- NbPtGe in P-6m2, (11-20) surface, 8.6 Å film: PBEsol surface energy σ 1.7 J m-2
- Ir-Co-Ni-Al compound IrCoNi2Al4 in I4mm, #107, (100) face, film thickness 6.0 Å: HSE06 (remark: doubtful: it includes the strain energy of another functional's geometry) surface energy σ 2.0 J m-2
- Zr2Co2Sn in Cmmm, (110) surface, 14.9 Å film: PET-OMat-S (machine-learned potential) surface energy σ 1.5 J m-2
- La-Ir-In compound LaIr2In2 in I4/mmm, #139, (100) face, film thickness 4.3 Å: HSE06 (remark: doubtful: it includes the strain energy of another functional's geometry) surface energy σ 1.1 J m-2
- BaCu2Sb2Se6(010) surface in P-1, #2, film thickness 13.6 Å: r2SCAN surface energy σ 0.1 J m-2
- Co-Pt-Ni-Al compound CoPtNi3Al3 in P4mm, #99, (110) face, film thickness 6.0 Å: r²SCAN+rVV10 (remark: doubtful: it includes the strain energy of another functional's geometry) surface energy σ 2.3 J m-2
- barium calcium iron nitride (BaCaFeN2) in C2/m, #12, (010) face, film thickness 4.9 Å: PET-OMat-S (machine-learned potential) (remark: not the ground state) surface energy σ 0.4 J m-2
- ordered Zr0.5Ti0.5N(001) surface in I41/amd, #141, film thickness 4.4 Å: PET-OMAD-S (machine-learned potential) surface energy σ 1.4 J m-2